Calculated properties

[transition-state theory with Eckart tunneling on ωB97M-V//ωB97X-D3(BJ)] gas-phase reaction SiH2Cl2 + N2H4 → SiHCl2NHNH2 + H2 (remark: this method missed its lab check on rates): log10 of the reaction probability per collision (100 °C, high-pressure limit) = -22.4, log10 of the reaction probability per collision (200 °C, high-pressure limit) = -18.9, log10 of the reaction probability per collision (300 °C, high-pressure limit) = -16.5, log10 of the reaction probability per collision (400 °C, high-pressure limit) = -14.8